| Formula | Space group | Case | Theory | Remark | Result |
|---|---|---|---|---|---|
| Ce₅Fe₂B₆ | R3̄m | neutral missing Ce atom (14-fold site), 52-atom cell, chemical potentials of the pure elements | r2SCAN meta-GGA | doubtful: this method may have relaxed the cell to another structure than the given one | E_form 2.20 eV |
| Sr₂CuO₂ClI | I4mm | - | r2SCAN meta-GGA | - | mean density of states in a window of roughly ±0.4 eV centred on E_F 0.135 states/eV per atom |
| V₁₀Co | C2/m | - | SevenNet-l3i5 (machine-learned potential) | without LO-TO splitting | highest optical phonon frequency at Γ 245 cm-1 |
| LaYAgZn | F4̄3m | Li substituting for Ag, 1 in every 8 substituted | HISS | - | mean density of states in a window of roughly ±0.4 eV centred on E_F 0.691 states/eV per atom |
| Mo2CSi | P-6m2 | (11-20) surface, 8.9 Å film | HSE06 hybrid DFT | - | mean density of states in a window of roughly ±0.2 eV centred on E_F 0.338 states/eV per atom |
| chalcopyrite silver gallium disulfide | I4̄2d | Ge substituting for Ag, 1 in every 8 substituted | PBEsol+D3 | doubtful: it includes the strain energy of another functional's geometry | substitution energy E_sub 2.01 eV |
| LaInOSe₂ (110) | Aem2 | 10.6 Å thick film | HSE06 hybrid DFT | - | calculated band gap 2.59 eV |
| Zr2GaC | R-3m | - | DFT-LDA | - | mean density of states in a window of roughly ±0.4 eV centred on E_F 0.399 states/eV per atom |